Computed values

cubic hafnium tungstate; r2SCAN shifted to the HSE06 gap; refractive index in the long-wavelength limit: 1.85; high-frequency relative permittivity: 3.44; n at 589 nm: 1.89; Abbe number V_d: 32; direct absorption onset at α = 1 μm⁻¹: 5.53 eV; computed excess of the optical onset over the energy gap: 0.07 eV